At the r2SCAN molecular dynamics level, a struck Ge lattice atom in SiGe (F-43m) (144-atom cell, T = 0 K, struck atom bound to 4 Si atoms, initial momentum tilted about 3° from [-1-1-1] and 3° from the direction of a bonding partner, Si atom 2.4 Å forward along the recoil axis at a lateral offset of 0.1 Å) shows a maximum excursion d_max of the primary knock-on atom (PKA) following a recoil of 6.91 eV of 1.41 angstrom, a maximum excursion d_max of the primary knock-on atom (PKA) following a recoil of 8.29 eV of 1.96 angstrom, a maximum excursion d_max of the primary knock-on atom (PKA) following a recoil of 9.95 eV of 2.21 angstrom, a maximum excursion d_max of the primary knock-on atom (PKA) following a recoil of 10.9 eV of 1.38 angstrom and a maximum excursion d_max of the primary knock-on atom (PKA) following a recoil of 11.9 eV of 1.94 angstrom.

According to r2SCAN molecular dynamics, a struck Si lattice atom in silicon (Si) (Fd-3m) (primary knock-on atom with 4 bonds to Si, directed along [-1 0.03 0.54], 40° from head-on with a bonded neighbor, aimed 1.1 Å wide of the Si atom 3.7 Å ahead, 144-atom system at 0 K) has a maximum excursion d_max of the primary knock-on atom (PKA) following a recoil of 20.6 eV of 3.04 angstrom, a maximum excursion d_max of the primary knock-on atom (PKA) following a recoil of 22.6 eV of 3.09 angstrom, a maximum excursion d_max of the primary knock-on atom (PKA) following a recoil of 24.8 eV of 3.13 angstrom, a maximum excursion d_max of the primary knock-on atom (PKA) following a recoil of 29.7 eV of 3.77 angstrom, a maximum excursion d_max of the primary knock-on atom (PKA) following a recoil of 32.6 eV of 3.81 angstrom and a maximum excursion d_max of the primary knock-on atom (PKA) following a recoil of 35.7 eV of 4.90 angstrom.

At the r2SCAN molecular dynamics level, a recoiling Si atom in Si3N4 (β-Si3N4 structure, bonded to 4 N, 182-atom cell at 0 K, kicked along [-0.9 -0.1 1 -0.09], 56° from pointing at a bonded neighbour, on a line that passes 1.3 Å from the N atom 3.0 Å ahead) shows a maximum excursion d_max of the primary knock-on atom (PKA) following a recoil of 35.7 eV of 3.15 angstrom, a maximum excursion d_max of the primary knock-on atom (PKA) following a recoil of 42.8 eV of 3.72 angstrom, a maximum excursion d_max of the primary knock-on atom (PKA) following a recoil of 51.4 eV of 4.56 angstrom, a maximum excursion d_max of the primary knock-on atom (PKA) following a recoil of 61.6 eV of 4.90 angstrom, a maximum excursion d_max of the primary knock-on atom (PKA) following a recoil of 74 eV of 5.51 angstrom and a maximum excursion d_max of the primary knock-on atom (PKA) following a recoil of 81 eV of 10.42 angstrom.